DFT results

When MgPdAu6 in P-6m2 is calculated with DFT (r2SCAN), the Im ε_inter at ħω = 0.5 eV is 103, the Im ε_inter at ħω = 0.75 eV is 28, the Im ε_inter at ħω = 1 eV is 13, the Im ε_inter at ħω = 1.25 eV is 13, the Im ε_inter at ħω = 1.5 eV is 12 and the Im ε_inter at ħω = 2 eV is 10. We ran DFT (r2SCAN) on CuAg2In4 in C2/m and found that its Im ε_inter at ħω = 3 eV is 6.2 and its Im ε_inter at ħω = 5 eV is 2.7. When YSc2Cu4Ge2Si2 in Immm is calculated with DFT (r2SCAN), the Im ε_inter at ħω = 3 eV is 18 and the Im ε_inter at ħω = 5 eV is 10. We ran DFT (r2SCAN) on Cu3Ag in C2/c and found that its Im ε_inter at ħω = 0.5 eV is 19, its Im ε_inter at ħω = 0.75 eV is 4.7, its Im ε_inter at ħω = 1 eV is 1.9, its Im ε_inter at ħω = 1.25 eV is 0.94, its Im ε_inter at ħω = 1.5 eV is 0.59 and its Im ε_inter at ħω = 2 eV is 5.7. When Sc2Ti2C3 in C2/m is calculated with DFT (r2SCAN), the Im ε_inter at ħω = 0.5 eV is 34, the Im ε_inter at ħω = 0.75 eV is 24, the Im ε_inter at ħω = 1 eV is 20, the Im ε_inter at ħω = 1.25 eV is 17, the Im ε_inter at ħω = 1.5 eV is 15 and the Im ε_inter at ħω = 2 eV is 12. We ran DFT (r2SCAN) on CaCu5 in R32 and found that its Im ε_inter at ħω = 0.5 eV is 90, its Im ε_inter at ħω = 0.75 eV is 53, its Im ε_inter at ħω = 1 eV is 53, its Im ε_inter at ħω = 1.25 eV is 26, its Im ε_inter at ħω = 1.5 eV is 16 and its Im ε_inter at ħω = 2 eV is 9.5. When DyCdGa in P-62m is calculated with DFT (r2SCAN), the Im ε_inter at ħω = 0.5 eV is 23, the Im ε_inter at ħω = 0.75 eV is 33, the Im ε_inter at ħω = 1 eV is 40, the Im ε_inter at ħω = 1.25 eV is 33, the Im ε_inter at ħω = 1.5 eV is 30 and the Im ε_inter at ħω = 2 eV is 24. We ran DFT (r2SCAN) on Au8In2Al in Immm and found that its Im ε_inter at ħω = 3 eV is 8.2 and its Im ε_inter at ħω = 5 eV is 4.0. When BaCa2IrO5 in Immm is calculated with DFT (r2SCAN), the Im ε_inter at ħω = 3 eV is 0.79 and the Im ε_inter at ħω = 5 eV is 1.4. We ran DFT (r2SCAN) on MgNi4Al8 in I4/mmm and found that its Im ε_inter at ħω = 3 eV is 17 and its Im ε_inter at ħω = 5 eV is 9.8. We ran DFT (r2SCAN) on Sr2Ag3Zn4Al in P-4m2 and found that its Im ε_inter at ħω = 3 eV is 4.5 and its Im ε_inter at ħω = 5 eV is 4.0. When YMg2Ag2Sn2 in R-3m is calculated with DFT (r2SCAN), the Im ε_inter at ħω = 3 eV is 23 and the Im ε_inter at ħω = 5 eV is 4.9.